Calculated properties

| Compound | Symmetry | System | Method | Density ρ [g/cc] | ⟨d_NN⟩ [Å] | Unit cell dimension a [Å] | b-axis length [Å] | Cell parameter along the c axis [Å] |
|---|---|---|---|---|---|---|---|---|
| MnCo2NiAl4 | Cmmm | ordered Cmmm structure with 71% unlike-atom pairs | GGA-PBEsol | 6.082 | 2.458 | 5.633 | 11.41 | 5.766 |